Formula	Case	Method	Remark	Result
atomic C adsorbed on Si-terminated tetragonal WSi2(112) precovered with 4.8 Cl per nm²	1.24 nm² cell	rev-vdW-DF2	this method missed its lab check on clean surfaces	formation energy ΔE_f with respect to gaseous CH4 and H2 2.30 eV
V_Ga near the interface of an Al2O3 layer on the As-terminated In0.5Ga0.5As(001) surface	5.4 Å into the In0.5Ga0.5As from interface 1, the upper As-terminated (001) face of In0.5Ga0.5As against Al2O3, at a site bonded to 4 As, Fermi level at the VBM of In0.5Ga0.5As, against α-Ga	HISS	one site in one model; a hybrid's energy for a metal is a doubtful reference; not checked against measurements	formation energy, charge state -2 4.85 eV; formation energy, charge state -3 5.58 eV
interstitial hydrogen near the interface between amorphous HfO2 and the underlying amorphous SiO2	site in a-HfO2 at 4.0 Å from interface no. 1, bound to 1 O in the +2 state and to 3 Hf in the -1 state, Fermi energy at the a-HfO2 valence band edge, vs. H2 molecules	HISS	one site in one model; not converged with the cell's size; not checked against measurements	formation energy, charge state +2 -4.25 eV
interstitial Si near the interface of HfO2/SiO2 on Si(001)	2.2 Å into the amorphous SiO2 from interface 2, the first interface of SiO2 with HfO2, bonded to 4 O at charge +2, bonded to 2 O at charge 0, Fermi level at the VBM of Si, against Si	HISS	one site in one model; includes a wider rearrangement of the stack; the defect moves or rebonds away from this site; not checked against measurements	formation energy, charge state 0 2.42 eV
Al(N(CH3)2)I adsorbed on Al/Cu-terminated θ-CuAl2(101)	-	optB88-vdW//rev-vdW-DF2	the same calculation in rev-vdW-DF2 missed its lab check	formation energy referenced to solid Al and gas-phase CH4, NH3, HI and H2 -1.13 eV
a C vacancy near the interface of SiO2 on 4H-SiC(1-100)	3.7 Å into the 4H-SiC from interface 1, at a site bonded to 4 Si, Fermi level at the VBM of 4H-SiC, against graphite	HISS	one site in one model; not checked against measurements	formation energy, charge state +2 1.56 eV; formation energy, charge state +1 3.24 eV; formation energy, charge state 0 5.27 eV; formation energy, charge state -1 8.43 eV; formation energy, charge state -2 11.63 eV
SiH3 adsorbed on Si-terminated MnP-type RhSi(011) (axes b < a < c) precovered with 15.2 Si per nm²	1.58 nm² cell	r2SCAN+rVV10//rev-vdW-DF2	the same calculation in rev-vdW-DF2 missed its lab check on clean surfaces	formation energy ΔE_f with respect to gaseous SiH4 and H2 -0.80 eV
CH3O on CH2CHCH2-precovered Ru(0001) (2.9 CH2CHCH2/nm²)	A = 1.02 nm²	optB88-vdW//rev-vdW-DF2	the same calculation in rev-vdW-DF2 missed its lab check on clean surfaces	formation energy taking CH4(g), H2O(g) and H2(g) as reference states 0.40 eV; change in adsorption energy relative to the clean surface (positive = weaker binding) 0.13 eV
Ti on Si's site near the interface of SiO2 on Si3N4	1.1 Å into the amorphous SiO2 from interface 2, at a site bonded to 1 N + 3 O, Fermi level at the VBM of amorphous Si3N4, against hcp Ti and Si	HSE06	one site in one model; a hybrid's energy for a metal is a doubtful reference; not checked against measurements	formation energy, charge state 0 -0.66 eV; formation energy, charge state -1 2.13 eV
Al_Si near the interface of the SiO2-capped polar faces of Al0.25Ga0.75N	5.9 Å into the amorphous SiO2 from interface 1, the metal face, (0001), of Al0.25Ga0.75N against SiO2, at a site bonded to 4 O, Fermi level at the VBM of Al0.25Ga0.75N, against fcc Al and Si	HISS	one site in one model; a hybrid's energy for a metal is a doubtful reference; not checked against measurements	formation energy, charge state +1 2.35 eV; formation energy, charge state 0 2.93 eV; formation energy, charge state -1 3.89 eV
adsorbed RhO(CH2CHCHCH2) on Rh(100)	-	rev-vdW-DF2	this method missed its lab check	formation energy ΔE_f with respect to solid rhodium and gaseous CH4, H2O and H2 3.28 eV
HCO adsorbed on Mo(321) with an F precoverage of 10.8 nm⁻²	A = 1.11 nm²	RPBE//rev-vdW-DF2	the same calculation in rev-vdW-DF2 missed its lab check on clean surfaces; the layer rearranges into a higher form than its reference, and a lower one may exist	formation energy taking CH4(g), H2O(g) and H2(g) as reference states 2.28 eV; change in adsorption energy relative to the clean surface (positive = weaker binding) 1.39 eV
Hf(CpH)CpCl adsorbed on Hf/N-terminated HfN(100)	-	optB88-vdW//rev-vdW-DF2	the same calculation in rev-vdW-DF2 missed its lab check	formation energy ΔE_f with respect to solid hafnium and gaseous CH4, HCl and H2 6.19 eV
interstitial H atom near the interface of a SiO2 layer on Si(111)	a-SiO2 at 0.1 Å from interface 1, q = +1 with 2 bonded Si, q = -1 with 1 bonded Si, Fermi level at E_V(Si), against gas-phase H2 molecules	HISS	one site in one model; not checked against measurements	formation energy, charge state +1 0.17 eV; formation energy, charge state 0 1.04 eV
interstitial O in a non-crystalline In-Ga-Zn mixed oxide (In:Ga:Zn = 2:1:2 by moles of metal)	at a site where it rests at charge 0 as a peroxide ion, with O bonded to Ga at 1.93 Å, In at 2.32 Å, In at 2.50 Å, and O bonded to Ga at 1.99 Å, Zn at 2.05 Å, Fermi level at the conduction band minimum, against ½O2	r2SCAN	a learned potential made the glass; not checked against measurements, and a related check on crystals missed; a single hole may be bound too weakly; one site in one model; includes a lasting rearrangement of the glass	formation energy of the defect in the -1 charge state 0.27 eV
CH2CCH adsorbed on Al/Rh-terminated RhAl(110) precovered with 5.9 Al(CH3) per nm²	1.01 nm² cell	r2SCAN+rVV10//rev-vdW-DF2	the same calculation in rev-vdW-DF2 missed its lab check on clean surfaces; an adsorbed state may be short-lived	formation energy ΔE_f with respect to gaseous CH4 and H2 5.49 eV; change in adsorption energy relative to the clean surface (positive = weaker binding) 1.95 eV
an O vacancy near the interface of amorphous La2O3 on amorphous HfO2	1.2 Å into the amorphous HfO2 from interface 2, at a site bonded to 3 Hf + 1 La, Fermi level at the VBM of amorphous La2O3, against O2 molecules	HISS	one site in one model; not checked against measurements	formation energy, charge state +1 2.24 eV; formation energy, charge state 0 6.66 eV
interstitial H in a non-crystalline In-Al-Zn mixed oxide (In:Al:Zn = 3:1:2 by moles of metal)	mean over 7 sites with 3 In around the hydroxyl's O, Fermi level at the conduction band minimum, against ½H2	HSE06	a learned potential made the glass; not checked against measurements	formation energy of the defect in the +1 charge state -0.74 eV
a Si vacancy near the interface of SiO2 on relaxed Si0.25Ge0.75(001)	0.2 Å into the amorphous SiO2 from interface 1, at a site bonded to 2 O + 2 Si, Fermi level at the VBM of Si0.25Ge0.75, against Si	HISS	one site in one model; not checked against measurements	formation energy, charge state 0 2.21 eV
O vacancy near the Al2O3/Ga-terminated GaAs(001) interface	1.3 Å into the amorphous Al2O3 from interface 2, the lower cation-terminated (001) face of GaAs against Al2O3, at a site bonded to 2 Al + 1 Ga, Fermi level at the VBM of GaAs, against O2 molecules	r2SCAN	one site in one model; not checked against measurements	formation energy, charge state +1 4.07 eV; formation energy, charge state 0 4.59 eV
adsorbed cyclo[C(CHCH)CHCHCHCH] on Ni–Si-terminated NiSi(010) (lattice setting b < a < c)	-	optB88-vdW//rev-vdW-DF2	the same calculation in rev-vdW-DF2 missed its lab check	formation energy ΔE_f with respect to gaseous CH4 and H2 6.69 eV
near-interface Al_Ga in the pseudomorphic Al0.25Ga0.75N/GaN(0001) heterostructure	6.2 Å into the GaN from interface 1, the Ga face, (0001), of GaN against Al0.25Ga0.75N, at a site bonded to 4 N, Fermi level at the VBM of GaN, against fcc Al and α-Ga	r2SCAN	one site in one model; not checked against measurements	formation energy, charge state 0 -1.93 eV
Al(CH3) at Al-terminated TiAl(110) (γ phase) precovered by 11.0 C per nm²	A = 1.37 nm²	rev-vdW-DF2	this method missed its lab check on clean surfaces; the surface itself rearranges; the layer rearranges into a lower form than its reference; may include a further rebuilding of the surface	formation energy referenced to solid Al and gas-phase CH4 and H2 -0.86 eV; change in adsorption energy relative to the clean surface (positive = weaker binding) -0.57 eV
AlH(CH3)* on Al/Sc-terminated Al3Sc(111) precovered with 4.3 N(CH3)2/nm²	A = 1.16 nm²	RPBE//rev-vdW-DF2	the same calculation in rev-vdW-DF2 missed its lab check on clean surfaces; the layer rearranges into a higher form than its reference, and a lower one may exist	ΔE_form with Al(s) and CH4(g) as reference states 0.16 eV
interstitial Cl in a non-crystalline In-Ga-Zn mixed oxide (In:Ga:Zn = 3:2:1 by moles of metal)	at a site where it is a chloride anion at net charge -1, Cl bound to In neighbors at 2.60 and 2.85 Å, electron chemical potential at the CBM, μ_Cl = ½μ(Cl2)	DD-PBE0	a learned potential made the glass; not checked against measurements; one site in one model; includes a lasting rearrangement of the glass	formation energy of the defect in the -1 charge state -0.85 eV
interstitial H atom near the interface of a GeO2 layer on Ge(001)	0.3 Å into the amorphous GeO2 from interface 2, bonded to 1 O at charge +1, bonded to 1 O at charge -1, Fermi level at the VBM of Ge, against H2 molecules	HSE06	one site in one model; not checked against measurements	formation energy, charge state +1 -0.05 eV
interstitial oxygen near the interface between amorphous HfO2 and the underlying amorphous InGa3Zn2O8	located 3.4 Å inside the amorphous HfO2 layer from interface 2, coordinated by 2 Hf + 1 O at charge +2 and by 3 Hf at charge -2, Fermi level set to the amorphous InGa3Zn2O8 VBM, chemical potential from the O2 molecule	HSE06	one site in one model; not checked against measurements	formation energy, charge state 0 1.06 eV
interstitial H near the interface of nitrided SiO2 on Si0.75Ge0.25(110) strained to Si	9.5 Å into the Si0.75Ge0.25 from interface 1, bonded to 2 Si at charge +1, bonded to 1 Si at charge -1, Fermi level at the VBM of Si0.75Ge0.25, against H2 molecules	HISS	one site in one model; not checked against measurements	formation energy, charge state +1 0.89 eV; formation energy, charge state 0 1.85 eV; formation energy, charge state -1 2.40 eV
OH on (211)-oriented iridium with a preadsorbed MeCp density of 1.6 × 10¹⁴ cm⁻²	A = 1.82 nm²	optB88-vdW//rev-vdW-DF2	the same calculation in rev-vdW-DF2 missed its lab check on clean surfaces	formation energy ΔE_f with respect to gaseous H2O and H2 -0.65 eV
C2 on the Si/Ti-terminated (0001) surface of Ti5Si3	-	RPBE//rev-vdW-DF2	the same calculation in rev-vdW-DF2 missed its lab check; the program warned about an electronic state; an adsorbed atom has sunk below the surface	formation energy ΔE_f with respect to gaseous CH4 and H2 1.88 eV
interstitial H in the near-interface region of a pseudomorphic In0.5Ga0.5As/InP(001) heterostructure	1.1 Å into the InP from interface 1, bonded to 1 P at charge +1, bonded to 2 In at charge -1, Fermi level at the VBM of In0.5Ga0.5As, against H2 molecules	r2SCAN	one site in one model; its depth differs with its charge; not checked against measurements	formation energy, charge state +1 0.76 eV
O vacancy near the HfO2/Ga-terminated GaAs(001) interface	1.1 Å into the amorphous HfO2 from interface 2, the lower cation-terminated (001) face of GaAs against HfO2, at a site bonded to 1 Ga + 2 Hf, Fermi level at the VBM of GaAs, against O2 molecules	r2SCAN	one site in one model; not checked against measurements	formation energy, charge state +1 5.17 eV; formation energy, charge state 0 5.19 eV